Simulation summary

According to DFT-r2SCAN, Ac2O2BrCl (P4mm) has a unit cell dimension a of 4.279 angstrom and a unit-cell edge length c of 7.403 angstrom.

According to DFT-PBEsol, the (100) surface of Ni2InBi (Pmn21) (6.0 Å film) has a surface energy of 1.1 J m⁻².

At the DFT-r2SCAN level, the NiRu (110) surface (P4/mmm) (film 5.4 angstroms in thickness) shows a DOS within ~0.2 eV of EF of 1.498 states/eV per atom.

According to DFT-PBEsol, Al4Hf2C5 (R-3m) has a volume per atom of 12 Å3/atom.

At the DFT-PBEsol level, Zr on the Hf site (Zr(Hf)) (next to 3 C and 3 N) in Hf2CN (R-3m) (dopant: Zr, 6.25%) shows a unit cell dimension a of 3.225 angstrom, a unit-cell edge length c of 31.52 angstrom, an average of the 6 shortest interatomic distances from the doping site of 2.301 angstrom and a lattice volume change on a per-atom basis of 0.259 %.

At the DFT (LDA) level, the FePtNi2 (110) surface (Pmmm) (film 8.4 angstroms in thickness) shows a DOS within ~0.2 eV of EF of 1.129 states/eV per atom, a spin polarisation near the Fermi level of -59.93 % and a largest local magnetic moment (spin contribution) of 3.014 Bohr magnetons.

According to DFT-r2SCAN, the KSbO3 (10-11) surface (R-3) (film 9.1 angstroms in thickness) has a surface energy of 0.7 J m⁻².

According to DFT (LDA), AlIn2GaSe4 (I222) has a theoretical bandgap of 0.0 eV.